Simulation summary

a-Al0.46Ge0.24Mg0.19Si0.11O1.58 was studied in DFT (r2SCAN) (remark: a learned potential made the glass), where its low-frequency dielectric constant equals 8.398.

Within DFT (r2SCAN), amorphous Si68N24O8 at 2.502 g/cm³ (remark: a learned potential made the glass) is found to have a low-frequency dielectric constant of 12.880.

a-Ge5Sb33Te62 was studied in DFT (r2SCAN) (remark: a learned potential made the glass), where its low-frequency dielectric constant equals 43.918.

Within DFT (r2SCAN), amorphous Si72Ge20Ti8 oxide (remark: a learned potential made the glass) is found to have a low-frequency dielectric constant of 4.327.

Within DFT (r2SCAN), a-Si0.68Mg0.32OxNy (N/(N+O) = 0.4) (remark: a learned potential made the glass) is found to have a low-frequency dielectric constant of 7.927.

Within DFT (r2SCAN), a-La0.61Hf0.2Al0.19O1.6 (remark: a learned potential made the glass) is found to have a low-frequency dielectric constant of 22.229.

Within DFT (r2SCAN), a-La0.54Si0.28Ta0.18O1.82 (remark: a learned potential made the glass) is found to have a low-frequency dielectric constant of 17.219.

a-Ge26S13Se61 was studied in DFT (r2SCAN) (remark: a learned potential made the glass), where its low-frequency dielectric constant equals 7.664.

Within DFT (r2SCAN), a-Ge35Se39Si26 (remark: a learned potential made the glass) is found to have a low-frequency dielectric constant of 13.868.

a-Si0.57C0.37H0.06 (2.329 g/cc) was studied in DFT (r2SCAN) (remark: a learned potential made the glass), where its low-frequency dielectric constant equals 12.288.

Within DFT (r2SCAN), a-Hf0.62Sr0.23Lu0.15O1.695 (remark: a learned potential made the glass) is found to have a low-frequency dielectric constant of 16.661.

Within DFT (r2SCAN), amorphous Al55B45 oxynitride with 21% N (remark: a learned potential made the glass) is found to have a low-frequency dielectric constant of 6.990.

Within DFT (r2SCAN), amorphous Hf49Si39Zr12 oxide (remark: a learned potential made the glass) is found to have a low-frequency dielectric constant of 11.085.

Within DFT (r2SCAN), amorphous Al58Si42 oxynitride with 37% N (remark: a learned potential made the glass) is found to have a low-frequency dielectric constant of 8.498.

Within DFT (r2SCAN), a-Si0.58N0.42 (2.800 g/cc) (remark: a learned potential made the glass) is found to have a low-frequency dielectric constant of 11.196.

Within DFT (r2SCAN), a-Ti0.91Si0.09O2 (remark: a learned potential made the glass) is found to have a low-frequency dielectric constant of 29.819.

a-As28Ge38Se34 was studied in DFT (r2SCAN) (remark: a learned potential made the glass), where its low-frequency dielectric constant equals 17.367.

Within DFT (r2SCAN), a-Si0.95Li0.05O1.925 (remark: a learned potential made the glass) is found to have a low-frequency dielectric constant of 3.987.

amorphous Si74Mg26 oxide was studied in DFT (r2SCAN) (remark: a learned potential made the glass), where its low-frequency dielectric constant equals 5.293.

Within DFT (r2SCAN), amorphous Al64Ti20Si16 oxide (remark: a learned potential made the glass) is found to have a low-frequency dielectric constant of 10.284.

a-In0.38Sn0.31Zn0.31O1.5 was studied in DFT (r2SCAN) (remark: a learned potential made the glass), where its low-frequency dielectric constant equals 15.523.

Within DFT (r2SCAN), a-Zn0.68In0.24W0.08O1.28 (remark: a learned potential made the glass) is found to have a low-frequency dielectric constant of 14.219.

a-Hf0.84La0.16O1.92 was studied in DFT (r2SCAN) (remark: a learned potential made the glass), where its low-frequency dielectric constant equals 20.678.

amorphous Al71B20Si9 oxide was studied in DFT (r2SCAN) (remark: a learned potential made the glass), where its low-frequency dielectric constant equals 6.944.

Within DFT (r2SCAN), a-Si0.64N0.36 (2.738 g/cc) (remark: a learned potential made the glass) is found to have a low-frequency dielectric constant of 13.698.

a-Al0.59Si0.33La0.08O1.665 was studied in DFT (r2SCAN) (remark: a learned potential made the glass), where its low-frequency dielectric constant equals 8.234.

Within DFT (r2SCAN), amorphous Si62Mg38 oxide (remark: a learned potential made the glass) is found to have a low-frequency dielectric constant of 5.736.

Within DFT (r2SCAN), amorphous Ge29Se65Te6 (remark: a learned potential made the glass) is found to have a low-frequency dielectric constant of 8.992.

amorphous Ge21Te46S25Se8 was studied in DFT (r2SCAN) (remark: a learned potential made the glass), where its low-frequency dielectric constant equals 21.756.

Within DFT (r2SCAN), amorphous Ti53Hf27Mg20 oxide (remark: a learned potential made the glass) is found to have a low-frequency dielectric constant of 21.311.

amorphous Ti90Ge10 oxide was studied in DFT (r2SCAN) (remark: a learned potential made the glass), where its low-frequency dielectric constant equals 28.800.

Within DFT (r2SCAN), a-Al0.76Hf0.24O1.62 (remark: a learned potential made the glass) is found to have a low-frequency dielectric constant of 11.007.